Cs2Bi4O11 [C2/m]
functional: HSE06
calculated band gap: 1.72 eV

Ga2(NH2)F5 [C2]
functional: HSE06
calculated band gap: 5.86 eV

RbInO<sub>2</sub> [R-3m]
functional: HSE06
calculated band gap: 3.61 eV

Ba9V4Sb2O24 [P-3m1]
functional: HSE06
calculated band gap: 5.06 eV